When a neutral Nb vacancy (next to 4 As and 2 P) in Ta3Nb5As3P5 (space group Cm) (32-atom cell) is calculated with DFT-PBEsol, the density of electronic states g(E) within roughly 0.4 eV on either side of the Fermi level is 0.439 states/eV per atom.
We ran DFT (r2SCAN) on Na substituting for Ti in L12 TiPd3 (space group Pm-3m) (25% Na) (remark: doubtful: the average over energy may be far from the value at the Fermi level itself, and can even change the other way) and found that its density of electronic states g(E) within roughly 0.4 eV on either side of the Fermi level is 0.652 states/eV per atom.
We ran HSE12 on Sc4VRu5 (space group P4/mmm) and found that its density of electronic states g(E) within roughly 0.4 eV on either side of the Fermi level is 0.356 states/eV per atom.
When Mn_Cr in Y2CrFe (space group #160) (substitution level 1/7) is calculated with hybrid DFT (HSE06), the density of electronic states g(E) within roughly 0.4 eV on either side of the Fermi level is 0.695 states/eV per atom.
We ran DFT (r2SCAN) on a neutral Pd-on-Zr antisite in LaZrPd6 (space group P4/mmm) (32-atom cell) and found that its density of electronic states g(E) within roughly 0.4 eV on either side of the Fermi level is 0.402 states/eV per atom.
We ran hybrid DFT (HSE06) on Au4Ag4GaSn15 (space group #1) and found that its density of electronic states g(E) within roughly 0.4 eV on either side of the Fermi level is 0.379 states/eV per atom.
We ran DFT (LDA) on BaTeSe2 (space group #99) and found that its density of electronic states g(E) within roughly 0.4 eV on either side of the Fermi level is 0.265 states/eV per atom.
We ran DFT (LDA) on Y2AgNi3Ge4 (space group #21) and found that its density of electronic states g(E) within roughly 0.4 eV on either side of the Fermi level is 0.497 states/eV per atom.
When Ga_Zn (6-fold site) in Zn2VO4 (space group #74) (substitution level 1/8) is calculated with DFT-PBEsol, the density of electronic states g(E) within roughly 0.4 eV on either side of the Fermi level is 0.373 states/eV per atom, the DOS spin polarization near E_F is 91.03 %, the total magnetization of the cell is 4.998 μB and the largest single-site spin moment (m_max) is 1.002 μB.
We ran OFR2 on inverse Heusler Fe2CoGe and found that its density of electronic states g(E) within roughly 0.4 eV on either side of the Fermi level is 0.594 states/eV per atom, its DOS spin polarization near E_F is 1.63 % and its largest single-site spin moment (m_max) is 2.678 μB.
We ran DFT-PBEsol on LiGa23Ge3 (space group C2) and found that its density of electronic states g(E) within roughly 0.4 eV on either side of the Fermi level is 0.393 states/eV per atom.
When O_C in TiTaC2 (space group #141) (substitution level 1/16) is calculated with DFT (r2SCAN), the density of electronic states g(E) within roughly 0.4 eV on either side of the Fermi level is 0.263 states/eV per atom.